DFT results

- MoW2Se3STe2 (P1), P1 chemical order, 38% hetero-pairs: M06-SX computed E_g 1.55 eV
- In5AsSb4 (R3m), +1.5% biaxial strain in the (0001) plane: r2SCAN strain energy 4.399 meV/atom, avg. in-plane stress (+ = tension) 1.373 GPa
- Ta11W (Cmmm), +3% biaxial strain in the (001) plane: r2SCAN average volume per atom 18.3 Å³/atom
- ordered Mg0.4Hg0.4Zn0.2S (R3m): PET-OMat-S (machine-learned potential) lowest Γ-point phonon frequency excluding acoustic modes (imaginary reported as negative) 24.18 1/cm
- Al2In6O (Fm-3m): MACE-MPA-0 (machine-learned potential) formation energy -0.06 eV per atom
- CO2 (Pbcn): SCAN+rVV10 formation energy -1.36 eV per atom
- Al4BaS7 (C2/c): r2SCAN computed E_g 3.29 eV
- MoTaC2 (P-6m2): PBEsol bulk modulus B_0 339 GPa